DFT results

When In₂HgSrGe (I4mm) is calculated with BEEF-vdW, the formation energy per atom is -0.21 eV/atom.

We ran SevenNet-l3i5 (machine-learned potential) on Pb4ZnS4Se (R3m) and found that its formation energy per atom is -0.50 eV/atom.

When Mg₂SrBa₂As₄ (C2/m) is calculated with PET-OMAD-S (machine-learned potential), the formation energy per atom is -0.99 eV/atom.

When BiSc₂SbO₈ (Immm) is calculated with DFT (r2SCAN), the formation energy per atom is -2.35 eV/atom.

When Li₂NaSb (R3m) is calculated with DFT (PBEsol), the formation energy per atom is -0.51 eV/atom.

We ran DFT (PBEsol) on SnNbHfC (P3̄m1) and found that its formation energy per atom is -0.70 eV/atom.

We ran DFT (r2SCAN) on BiFeLa₃ (R3m) and found that its formation energy per atom is -0.43 eV/atom.

We ran MACE-MPA-0 (machine-learned potential) on AlAuCaSi₂ (I4̄m2) (remark: doubtful: it relaxed to a cell whose proportions differ from the given one's by over 8%) and found that its formation energy per atom is -0.42 eV/atom.

When TlMgBiBr6 (P312) is calculated with LAK, the formation energy per atom is -1.33 eV/atom.

We ran PET-OMAD-S (machine-learned potential) on ZnHgCdSe₃ (Cm) and found that its formation energy per atom is -0.45 eV/atom.

We ran PET-OMat-S (machine-learned potential) on InWZr₂ (P4/mmm) and found that its formation energy per atom is -0.14 eV/atom.

When PbRb₂Sb₂ (Ibam) is calculated with DFT (r2SCAN), the formation energy per atom is -0.39 eV/atom.

When Mg2CdZnS4 (R3m) is calculated with DFT (LDA) (remark: doubtful: it includes the strain energy of another functional's geometry), the formation energy per atom is -1.08 eV/atom.

We ran DFT (r2SCAN) on Au₂V₃ (I4/mmm) and found that its formation energy per atom is -0.10 eV/atom.

When MoSiC2 (P3m1) is calculated with DFT (r2SCAN), the formation energy per atom is 0.11 eV/atom.

When Fe2P-type Pt₂Ge is calculated with optB88-vdW, the formation energy per atom is -0.31 eV/atom.

When NiZrSi (P6₃mc) is calculated with hybrid DFT (HSE06), the formation energy per atom is -0.94 eV/atom.

We ran r2SCAN+SOC on Sn₃PtBa (I4mm) and found that its formation energy per atom is -0.72 eV/atom.

We ran HSE06+D3(BJ) on Sn₄S₅Te₃ (P3m1) (remark: doubtful: it includes the strain energy of another functional's geometry) and found that its formation energy per atom is -0.29 eV/atom.

We ran hybrid DFT (HSE06) on Cu₂MgBa (R3̄m) and found that its formation energy per atom is -0.08 eV/atom.

When Cd2Zn4S2TeSe3 (C2) is calculated with SevenNet-l3i5+D3(BJ) (machine-learned potential), the formation energy per atom is -0.62 eV/atom.

We ran MACE-MPA-0 (machine-learned potential) on NbTiK₂O₆ (Fm3̄m) and found that its formation energy per atom is -2.49 eV/atom.

We ran DFT (LDA) on ZnCd₃SeTe₃ (R3m) and found that its formation energy per atom is -0.40 eV/atom.

When In₂HgSeTe₃ (P1) is calculated with PET-OMat-S (machine-learned potential), the formation energy per atom is -0.34 eV/atom.